| formula | space group | theory | result | lab value |
|---|---|---|---|---|
| WSiO₅ (001) surface | #85 | r2SCAN | IP 8.70 eV | - |
| TlAlO₂ | #155 | HSE06 | computed smallest direct gap 3.77 eV | - |
| Ba₅Ta₆O₁₈ | #47 | r2SCAN | ρ 8.51 g/cm^3; decomposition energy ΔEd (compound minus competing phases) 28 meV/atom; crystal binding energy relative to isolated atoms 6.95 eV per atom; DOS at EF 0.21 per eV per atom | - |
| HgZn₂BeTe₄ | #115 | G0W0@r2SCAN (with r2SCAN's spin-orbit coupling added) | computed G0W0+SOC direct band gap 1.71 eV; computed minimum direct gap minus fundamental gap from G0W0 with spin-orbit coupling 0.00 eV | - |
| CuAl2O4 | Imma | r2SCAN+U | bulk modulus B0 218 GPa | - |
| NaLiO | Pnma | TDDFT on the F centre (PBE0, in an embedded cluster) | average TD-DFT excitation energy of the F-center absorption band 4.35 eV; TD-DFT energy of the lowest component of the F-centre absorption band 4.06 eV; F-band splitting from TDDFT 0.48 eV | - |
| Pb3LaRhTi3O12 | R3 | r2SCAN | bulk modulus B0 147 GPa | - |
| LiTlCa₂O₄ | #139 | r2SCAN+rVV10 | magnetization M 0.00 Bohr magnetons per atom | - |
| ZrSe | #109 | r2SCAN+rVV10 | magnetization M 0.00 Bohr magnetons per atom | - |
| CsNi27Ge9Te18 | R3m | r2SCAN+rVV10 | ρ 6.22 g/cm^3; decomposition energy ΔEd (compound minus competing phases) 52 meV/atom; crystal binding energy relative to isolated atoms 4.15 eV per atom; DOS at EF 0.50 per eV per atom | - |
| ZnBeTe₂ (112) surface | #115 | the study of adsorption in HSE06 (starting from r2SCAN+rVV10's structures) | HSE06 adsorption energy of CO -0.68 eV | - |
| Cs₂AgAsTe₄ (011) surface | #70 | r2SCAN+rVV10 | surface energy per unit area 0.21 J/m² | - |
| HgIn₆Te₄ | #2 | r2SCAN+rVV10 | ρ 6.95 g/cm^3; decomposition energy ΔEd (compound minus competing phases) 98 meV/atom; crystal binding energy relative to isolated atoms 2.65 eV per atom; DOS at EF 0.31 per eV per atom | - |
| Os2ZrSi | Fm-3m | r2SCAN | ΔEf -0.45 eV per atom | - |
| CuGaSiTe4 | I-4 | r2SCAN+rVV10 | ρ 5.52 g/cm^3; decomposition energy ΔEd (compound minus competing phases) 3 meV/atom; crystal binding energy relative to isolated atoms 3.36 eV per atom | CuGaSiTe4 (tetragonal): density 5.25 g/cm³ (calculated from X-ray cell) |
| Li9MgIrPd7In6 | P2 | r2SCAN+rVV10 | V/N 15.7 Å3/atom | - |